Within PBE0-D4//rev-vdW-DF2, solid Hf(C14H25N2)2(NMe2)2 (C14H25N2 has SMILES CC(=NC1CCCCC1)[N-]C1CCCCC1) (molecular crystal, P21/c symmetry, primitive-cell Z = 4, hypothetical structure with the Zr analogue as template) (remark: the same calculation in rev-vdW-DF2 missed its lab check on differences between like compounds) is found to have a static sublimation energy (no vibrations) of 143.2 kJ/mol, a sublimation enthalpy at 298 K (estimated as the static energy minus 2RT) of 138.2 kJ/mol and a D4 dispersion part of the static sublimation energy of 178.2 kJ/mol.